[r2SCAN with HSE06 band edges] CuTe/3C-SiC(100) (remark: this method failed its lab check): barrier height Φ_Bn = 0.07 eV, barrier height Φ_Bp = 2.15 eV
[r2SCAN+rVV10] Ag(111) on YF3(010) (β-YF3 structure) (remark: this method failed a lab check: a work of adhesion's change between two substrates): work of separation = 0.38 J/m², W_ad (capped at 2γ_metal) = 0.38 J/m², equilibrium contact angle = 134 degrees
[r2SCAN meta-GGA] YIr/H-terminated diamond(100): γ_int = 1.33 J/m²
[r2SCAN+rVV10] W(110) on top of WC-terminated W2C(110): work of separation = 5.15 J/m², W_ad (capped at 2γ_metal) = 5.15 J/m², equilibrium contact angle = 72 degrees, interfacial distance = 1.50 angstrom
[r2SCAN+rVV10 with HSE06 band edges] orthorhombic GeAsSe(001)/orthorhombic Si2N2O(110): valence band offset ΔE_v (positive if lower in Si2N2O) = 0.32 eV, conduction band offset ΔE_c (positive if lower in Si2N2O) = -4.06 eV
[r2SCAN with HSE06 band edges] epitaxial HfO2 on Si(001), with 4 added O atoms (remark: this method failed its lab check): valence band offset (barrier for holes from Si into HfO2) = 4.30 eV, barrier from the valence band of Si to the conduction band of HfO2 = 1.20 eV
[r2SCAN+rVV10] R-3m PtCoO2(01-12) on F-43m GaAs(110): shortest nearest-neighbour distance across the interface = 1.93 angstrom, interfacial dipole energy = 0.66 eV
[r2SCAN meta-GGA] Al2O3 with a crystalline Cr3Ir overlayer (remark: a learned potential made the glass): electrode work function (WF) after interface cleavage = 4.708 eV, work of adhesion W_ad for rigid separation = 2.616 J/m²
[r2SCAN with HSE06 band edges] HfO2 with a largely disordered PtZr overlayer, with 4.5 interfacial O atoms per nm² (remark: a learned potential made the glass; doubtful): barrier height Φ_Bp = 4.171 eV
[r2SCAN+rVV10 with HSE06 band edges] tetragonal AlInP2(112) [zincblende (110)]/orthorhombic CaNb2O6(100): valence band offset ΔE_v (positive if lower in CaNb2O6) = 2.08 eV, conduction band offset ΔE_c (positive if lower in CaNb2O6) = -1.01 eV
[r2SCAN meta-GGA] RhIn/AlGaN2(000-1): γ_int = 2.43 J/m²
[r2SCAN with HSE06 band edges] Ni2Si/diamond(111) (remark: this method failed its lab check): barrier height Φ_Bn = 4.45 eV, barrier height Φ_Bp = 0.84 eV
[r2SCAN+rVV10 with HSE06 band edges] MoS2/SnS2 van der Waals heterostructure: conduction band offset ΔE_c (positive if lower in SnS2) = 0.761 eV
[r2SCAN meta-GGA] PdAs2/c-BN(110): γ_int = 3.90 J/m²
[r2SCAN+rVV10 with HSE06 band edges] hexagonal YCu5(10-10)/tetragonal CaWO4(101) (remark: this method failed a lab check: a barrier's change between two metals on one substrate): barrier height Φ_Bn = 0.42 eV, barrier height Φ_Bp = 5.16 eV
[r2SCAN+rVV10] rhombohedral Ti5Al2C3(0001) grown on tetragonal Pt2Si(101): work of separation = 4.36 J/m², shortest nearest-neighbour distance across the interface = 2.44 angstrom, V_CPD = -0.21 eV